Calculated properties

[MACE-MPA-0 (machine-learned potential)] BaMgCu2 (R-3m): mean atomic volume = 25 Å³/atom
[DFT (r2SCAN)] Ti6Al2N (Fm-3m): formation enthalpy = -0.7 eV/atom
[PET-OMat-S (machine-learned potential)] NiAlH6 (R-3): lowest optical phonon frequency at Γ (imaginary shown as negative) = 172.7 cm^-1
[DFT (r2SCAN)] AgIn2NiBi2 (F222): DOS near EF (about ±0.4 eV) = 0.458 states/eV per atom
[DFT (r2SCAN)] AgF2 (P21/c), +1% biaxial strain in the (001) plane (remark: without LO-TO splitting): highest phonon wavenumber at q = 0 (without LO–TO splitting) = 478 cm^-1
[DFT (r2SCAN)] tetragonal strontium hafnate (I4/mcm), (100) in-plane biaxial strain of +1.5%: mean atomic volume = 14 Å³/atom
[hybrid DFT (HSE06)] Ba2BiSbO6 (C2/m), uniaxial ε_[100] = +3%, ε⊥ = 0: computed direct gap Eg,dir = 3.820 eV
[HSEsol] ordered Mo0.8W0.2 (P-1): computed bandgap = 0.0 eV